DFT results

r²SCAN+rVV10 gives Br2 Sn1 (space group Pnma) (+3% axial strain in the [001] direction) a harmonic mean of the directional hole effective masses of 1.553 m0, a strain energy of 0.781 meV/atom and a uniaxial stress (tension positive) of 0.249 GPa.
rVV10 predicts that Cl2 H1 Y1 (space group P6_3/mmc) (+1% strain along the [1-100] axis, no transverse cell relaxation) has a harmonic mean of the directional hole effective masses of 1.586 m0, a strain energy of 0.667 meV/atom and a uniaxial stress (tension positive) of 1.073 GPa.
r2SCAN predicts that Al1 N1 ([1-100], [11-20] shear strain component = +4.5%) (remark: doubtful: the result may have an error that comes from the set-up or the analysis) has a harmonic mean of the directional hole effective masses of 0.744 m0.
LDA+U gives Cd1 Mg1 O4 Zn2 (space group R3m) a harmonic mean of the directional hole effective masses of 0.758 m0.
PBEsol predicts that Ba1 Cu2 O2 (space group I4_1/amd) (+2% axial strain in the [100] direction) has a harmonic mean of the directional hole effective masses of 0.843 m0, a strain energy of 1.291 meV/atom and a uniaxial stress (tension positive) of 1.431 GPa.
PBEsol gives ZnAc2O4 (space group I4/mmm) (-1% biaxial strain in the (001) plane) a harmonic mean of the directional hole effective masses of 0.675 m0, a strain energy of 2.496 meV/atom and a half-trace of the in-plane stress tensor (compression negative) of -2.622 GPa.
BEEF-vdW gives Ge1 Li2 S4 Zn1 (space group Aem2) (remark: doubtful) a harmonic mean of the directional hole effective masses of 0.728 m0.
r²SCAN+D3(BJ) gives Ag1 C6 F5 (space group Cmcm) ([001], [100] shear strain component = +2.25%) a harmonic mean of the directional hole effective masses of 0.961 m0, a strain energy of 0.090 meV/atom and a tangential stress of 0.086 GPa.
PBEsol gives Al2 Ga1 N4 Y1 (space group Cmmm) a harmonic mean of the directional hole effective masses of 0.598 m0, a G_Hill of 120.3 GPa, an isotropic Young's modulus in the Voigt–Reuss–Hill (VRH) scheme of 304.3 GPa, a ν_VRH of 0.265 and an isotropic aggregate V_P of 8.312 km/s.
TM predicts that C1 Mg1 N2 (space group R-3m) has a harmonic mean of the directional hole effective masses of 1.160 m0.
r²SCAN-L gives Cd1 Mg1 Te2 (space group Amm2) a harmonic mean of the directional hole effective masses of 0.538 m0.
HSE06 predicts that CsBrF6 (space group R-3m) (+1.5% uniaxial strain along [0001]) (remark: doubtful) has a harmonic mean of the directional hole effective masses of 6.357 m0.